DFT results

Bi substituting for Ti in B2Ti (P6/mmm) (element-rich limits at μi = μi(pure element) or where a vacancy formation energy reaches zero, other compounds neglected) was studied in r2SCAN (remark: not checked against measurements; may not be converged with the cell's size), where its solution energy (Ti-rich, Bi from bulk Bi) equals 11.11 eV and its solution energy (B-rich, Bi from bulk Bi) equals 7.75 eV. an excess V atom in non-crystalline Si3N4 (charge state 0, averaged over the lowest-energy site in each cell) was studied in HSE06 on r²SCAN geometries (remark: not checked against measurements; a learned potential made the glass; the guest binds to a flaw of the glass in some cells), where its solution energy (against a free V atom) equals -3.89 eV. Within DD-PBE0 on r²SCAN geometries, an extra Ti atom in hydrogenated amorphous silicon carbonitride (SiCN:H) with 39% H (charge 0, mean over cells' lowest sites) (remark: not checked against measurements; the glass is a bond-switching model) is found to have a solution energy (against a free Ti atom) of -3.43 eV. Cl trapped at a vacancy of W in WC (P-6m2) (Cl next to 5 W and 5 C, host C displaced off the lattice sites, including the vacancy's formation, Cl taken from HCl with release of H2, removed W referred to the pure element) was studied in RPBE on rescaled r²SCAN geometries (remark: not checked against measurements), where its solution energy (without zero-point energy) equals 9.48 eV and its solution energy (with zero-point energy from r2SCAN) equals 9.50 eV. Rh substituting for Si in Si2Ti (Cmcm) (most stable of the symmetry-inequivalent sites, chemical-potential limits from the pure elements or the onset of spontaneous vacancies, other compounds neglected) was studied in PBEsol on r²SCAN geometries (remark: not checked against measurements), where its solution energy (Ti-rich, Rh from bulk Rh) equals -1.62 eV and its solution energy (Si-rich, Rh from bulk Rh) equals -0.61 eV. Within PBEsol on r²SCAN geometries, Hf substituting for Nb in NNb2 (P-31m) (remark: not checked against measurements) is found to have a solution energy (against bulk Hf and bulk Nb) of -0.57 eV. Y substituting for Rh in AlRh (Pm-3m) (element-rich limits at μi = μi(pure element) or where a vacancy formation energy reaches zero, other compounds neglected) was studied in optB86b-vdW on r²SCAN geometries (remark: not checked against measurements; may not be converged with the cell's size), where its solution energy (Rh-rich, Y from bulk Y) equals 3.61 eV and its solution energy (Al-rich, Y from bulk Y) equals 1.88 eV. He trapped at a vacancy of Al in CoAl (Pm-3m) (He next to 8 Co and 6 Al, including the vacancy's formation, He taken from He gas, removed Al referred to the pure element) was studied in r²SCAN+rVV10 on rescaled r²SCAN geometries (remark: not checked against measurements; run without spin, though r2SCAN would give the crystal moments), where its solution energy (without zero-point energy) equals 5.34 eV and its solution energy (with zero-point energy from r2SCAN) equals 5.43 eV. Within r2SCAN, Fe substituting for Hf in CHf (Fm-3m) (remark: not checked against measurements) is found to have a solution energy (against bulk Fe and bulk Hf) of 5.21 eV. Within RPBE on r²SCAN geometries, Co substituting for Ta in N6Ta5 (P6_3/mcm) (lowest-energy inequivalent site) (remark: not checked against measurements) is found to have a solution energy (against bulk Co and bulk Ta) of 1.38 eV. Ca substituting for Nb in NNb (P-6m2) (element-rich limits at μi = μi(pure element) or where a vacancy formation energy reaches zero, other compounds neglected) was studied in RPBE on r²SCAN geometries (remark: not checked against measurements; a structure wasn't relaxed in its final electronic state), where its solution energy (Nb-rich, Ca from bulk Ca) equals 2.59 eV and its solution energy (N-rich, Ca from bulk Ca) equals 0.68 eV. an extra Mo atom in amorphous ZrO2 (charge +1, Fermi level at mid-gap, mean over cells' lowest sites) was studied in r2SCAN (remark: not checked against measurements; a learned potential made the glass; charge or spin leaves the guest in some cells), where its solution energy (against bulk Mo) equals 1.83 eV and its solution energy (against a free Mo atom) equals -3.79 eV. Within RPBE on r²SCAN geometries, Na on Mo's site in Mo3Si (Pm-3n) (remark: not checked against measurements) is found to have a solution energy (against bulk Na and bulk Mo) of 3.45 eV. Cr substituting for Ta in NTa (P-6m2) was studied in r2SCAN (remark: not checked against measurements), where its solution energy (against bulk Cr and bulk Ta) equals 2.08 eV. Interstitial Mg in W2C (P-31m) was studied in RPBE on r²SCAN geometries (remark: not checked against measurements), where its solution energy (against bulk Mg) equals 5.73 eV. Be substituting for N in N2TaTi (I4_1/amd) (ordered alloy) was studied in r2SCAN (remark: not checked against measurements), where its solution energy (against bulk Be and N2) equals 3.71 eV. Ca substituting for Al in Al2Au (Fm-3m) (element-rich limits at μi = μi(pure element) or where a vacancy formation energy reaches zero, other compounds neglected) was studied in PBEsol on r²SCAN geometries (remark: not checked against measurements; may not be converged with the cell's size), where its solution energy (Au-rich, Ca from bulk Ca) equals 0.08 eV and its solution energy (Al-rich, Ca from bulk Ca) equals 0.76 eV. Within HSE06 on r²SCAN geometries, one additional Ni atom in an H-free amorphous SiOC network with 9% C (q = -1 e, Fermi level in mid-gap, arithmetic mean over the global-minimum sites of the cells) (remark: not checked against measurements; the glass is a bond-switching model) is found to have a solution energy (against a free Ni atom) of -0.85 eV. Within r2SCAN, interstitial Sn in TaC (Fm-3m) (remark: not checked against measurements; it pushes an atom of C off its site) is found to have a solution energy (against bulk Sn) of 13.19 eV. Within r²SCAN on r²SCAN+rVV10 geometries, one H2O molecule in In2O3 in the amorphous state (energetically preferred site in one glass model, centered 2.3 Å from the nearest atom of the unperturbed network, closest approach H–O at 1.50 Å) (remark: not checked against measurements; a learned potential made the glass; for the intact gas, which may also react with the glass; the energy may include a settling of the glass) is found to have a solution energy (from the free gas, negative if bound) of -0.99 eV. Within PBEsol on r²SCAN geometries, Bi substituting for Ti in CNTi2 (I4_1/amd) (ordered alloy) (remark: not checked against measurements) is found to have a solution energy (against bulk Bi and bulk Ti) of 9.31 eV. Within r²SCAN+rVV10, one H2O molecule in La2Si2O7 in the amorphous state (energetically preferred site in one glass model, centered 2.52 Å from the nearest atom of the unperturbed network, closest approach H–O at 1.66 Å) (remark: not checked against measurements; a learned potential made the glass; for the intact gas, which may also react with the glass) is found to have a solution energy (from the free gas, negative if bound) of -1.13 eV and a zero-point correction to the solution energy of 0.12 eV. Within DD-PBE0 on r²SCAN geometries, one excess Ni atom in hydrogenated a-SiCN at 21 at.% H (q = +3 e, Fermi level in mid-gap, arithmetic mean over the global-minimum sites of the cells) (remark: not checked against measurements; the glass is a bond-switching model; the guest binds to a flaw of the glass in some cells; the glass settled further in some cells; charge or spin leaves the guest in some cells) is found to have a solution energy (against a free Ni atom) of -0.10 eV. Within RPBE on r²SCAN geometries, interstitial Sb in WN (Pm-3m) (remark: not checked against measurements; it pushes an atom of W off its site) is found to have a solution energy (against bulk Sb) of 5.66 eV. Within r2SCAN, interstitial Zn in RuSi (Pm-3m) (remark: not checked against measurements; it pushes an atom of Si off its site) is found to have a solution energy (against bulk Zn) of 6.58 eV. Within RPBE on r²SCAN geometries, Y substituting for Ti in AlNTi2 (P6_3/mmc) (remark: not checked against measurements) is found to have a solution energy (against bulk Y and bulk Ti) of 1.56 eV. a single Co impurity atom in glassy SiOₓ with x = 1.75 (q = +2 e, Fermi level in mid-gap, arithmetic mean over the global-minimum sites of the cells) was studied in r2SCAN (remark: not checked against measurements; the glass is a bond-switching model), where its solution energy (against bulk Co) equals 5.16 eV and its solution energy (against a free Co atom) equals 0.53 eV. Within optB86b-vdW on r²SCAN geometries, Sc on Cu's site in CuAl2 (I4/mcm) (rich limits set by the pure elements or spontaneous vacancies, ignoring other compounds) (remark: not checked against measurements) is found to have a solution energy (Cu-rich, Sc from bulk Sc) of 1.30 eV and a solution energy (Al-rich, Sc from bulk Sc) of 0.82 eV. Within optB86b-vdW on r²SCAN geometries, Nb substituting for Mo in MoN (Pnma) (element-rich limits at μi = μi(pure element) or where a vacancy formation energy reaches zero, other compounds neglected) (remark: not checked against measurements; the perfect host can distort, which makes this less sure) is found to have a solution energy (Mo-rich, Nb from bulk Nb) of -1.17 eV and a solution energy (N-rich, Nb from bulk Nb) of -2.25 eV. Ge substituting for B in B2Zr (P6/mmm) (element-rich limits at μi = μi(pure element) or where a vacancy formation energy reaches zero, other compounds neglected) was studied in PBEsol on r²SCAN geometries (remark: not checked against measurements; may not be converged with the cell's size), where its solution energy (Zr-rich, Ge from bulk Ge) equals 1.48 eV and its solution energy (B-rich, Ge from bulk Ge) equals 3.10 eV. Within PBEsol on r²SCAN geometries, an interstitial Pb atom in amorphous hydrogenated silicon nitride, a-SiN:H, containing 20 at.% H (q = +2 e, Fermi level in mid-gap, arithmetic mean over the global-minimum sites of the cells) (remark: not checked against measurements; the glass is a bond-switching model; the guest binds to a flaw of the glass in some cells) is found to have a solution energy (against bulk Pb) of 2.18 eV and a solution energy (against a free Pb atom) of -1.16 eV. Within PBEsol on r²SCAN geometries, In substituting for Rh in RhSi (Pnma) (element-rich limits at μi = μi(pure element) or where a vacancy formation energy reaches zero, other compounds neglected) (remark: not checked against measurements) is found to have a solution energy (Rh-rich, In from bulk In) of 3.10 eV and a solution energy (Si-rich, In from bulk In) of 1.33 eV.